crystal  space group  case  method  remark  κ_lat(300 K) at a defect concentration of 1×10¹⁷ cm⁻³ [W m⁻¹ K⁻¹]  κL at 300 K with 1 × 10¹⁸ defects/cm³ [W m⁻¹ K⁻¹]  κph (T = 300 K, n_def = 1 × 10¹⁹ cm⁻³) [W m⁻¹ K⁻¹]  κ_latt(300 K) at a defect concentration of 1×10²⁰ cm⁻³ [W m⁻¹ K⁻¹]  lattice part of the thermal conductivity at 300 K with 1 × 10²¹ defects per cm³ [W m⁻¹ K⁻¹]
diamond cubic Si  Fd-3m  Co on Si's site, charge +1, no free-carrier scattering  r²SCAN + T-matrix and Boltzmann transport  this method missed its lab check on dopants that give free carriers  165  162  145  91.3  37.9